Simulation summary

hexagonal TiS in P6₃/mmc (under +4.5% shear between [112̄0] and [11̄00]) was studied in PET-OMat-S (machine-learned potential), where its E_strained − E_unstrained equals 7.308 meV atom⁻¹ and its shear stress equals 3.539 GPa. Within r2SCAN meta-GGA, rhombohedral ordered MgS₀.₄Se₀.₂Te₀.₄ in R3m is found to have a volume per atom of 27.5 Å^3/atom. monoclinic Ta₅Zr in P2/m was studied in HSE06 hybrid DFT, where its volume per atom equals 18.8 Å^3/atom. Na8SeO3 in Pm-3m was studied in PET-OMAD-S (machine-learned potential), where its θD from the mean sound velocity equals 374.9 K. monoclinic Ba₂Sb₂Se₅ in P2₁/c was studied in HSE06 hybrid DFT, where its computed band gap equals 1.78 eV. Within r2SCAN meta-GGA, trigonal WZrS₂Te₂ in P3m1 (4 GPa) is found to have an electronic density of states near the Fermi level (within about 0.2 eV) of 0.362 states/eV per atom. tetragonal Ag₂ZrSr in P4/mmm was studied in r2SCAN meta-GGA, where its electronic density of states near the Fermi level (within about 0.2 eV) equals 1.006 states/eV per atom, its mean Fermi velocity ⟨vF⟩ equals 2.861 10⁵ m/s, its free-carrier plasma energy averaged over all directions equals 3.613 eV, its ωp (basal plane) equals 4.145 eV, its Drude plasma energy ħω_p along the c axis equals 2.193 eV and its (ρλ)_avg over directions equals 13.70 10⁻¹⁶ Ω m². Within HSE06 hybrid DFT, tetragonal ZrHf₂GeO₈ in I4̄2m is found to have a unit-cell parameter a of 4.989 Å, a unit-cell parameter c of 10.44 Å, a density of 8.293 g/cc and an avg. NN distance rNN of 1.936 Å. Within HSE06+D3(BJ), AsTeS2 in P1 is found to have an E_f of -0.10 eV per atom. Within HSE06 hybrid DFT, orthorhombic Al₄N₂PAs in Pmm2 is found to have a computed band gap of 0.00 eV. Within DFT (PBEsol), Cs2Na2Mg4AsP3 in I4mm is found to have a volume per atom of 26.9 Å^3/atom. orthorhombic CoGe₂ in Cmce ((001) biaxial strain, ε = -0.75%) was studied in r2SCAN meta-GGA (remark: without LO-TO splitting), where its highest optical phonon frequency at Γ equals 301 cm^-1. orthorhombic V₅Mo in Cmmm was studied in DFT (PBEsol), where its electronic density of states near the Fermi level (within about 0.2 eV) equals 1.409 states/eV per atom, its free-carrier plasma energy averaged over all directions equals 6.537 eV and its (ρλ)_avg over directions equals 5.063 10⁻¹⁶ Ω m². monoclinic V₂TiCN₂ in Cm was studied in DFT (PBEsol), where its density equals 5.860 g/cc, its avg. NN distance rNN equals 2.044 Å, its unit-cell parameter a equals 7.164 Å, its b-axis length equals 2.798 Å, its unit-cell parameter c equals 5.525 Å and its angle between the a and c axes of the conventional cell equals 103.8 °. tetragonal BiBa₄TeSBr in I4̄m2 was studied in r2SCAN meta-GGA, where its volume per atom equals 40.9 Å^3/atom. Within DFT (PBEsol), ScRu6P4 in P-6m2 is found to have an E_f of -0.80 eV per atom.